First-principles data

formula	case	theory	remark	result
regular Si-Si bond with added H and OH near the interface of nitrided SiO2 on Si(001)	located in Si, interface 1 at a distance of 1.2 Å	TASK	one site in one model; one charge is only metastable; a lower structure may be missing; its rebonding leaves an atom further out short of a bond; the defect moves or rebonds away from this site; the same calculation in HSE06 missed its lab check	(0/-1) charge transition level above the Si VBM 2.53 eV; (0/-2) charge transition level above the Si VBM 1.98 eV; (-1/-2) charge transition level above the Si VBM 1.42 eV
an O vacancy near the interface of HfO2/SiO2 on Si(001)	0.5 Å into the amorphous SiO2 from interface 2, the first interface of SiO2 with HfO2, at a site bonded to 2 Hf + 1 Si	r2SCAN	one site in one model; a metastable level in HSE06; a nearby site is lower; a lower state of another sort isn't counted; the same calculation in HSE06 missed its lab check	(+1/0) charge transition level above the Si VBM 0.03 eV
interstitial H near the Si4O5N2/Si(001) interface	2.4 Å from interface 1 into the Si, q = +1: bonded to 2 Si, q = -1: bonded to 1 Si	HISS	one site in one model; its depth differs with its charge; the same calculation in HSE06 missed its lab check	(+1/-1) charge transition level above the Si VBM 1.12 eV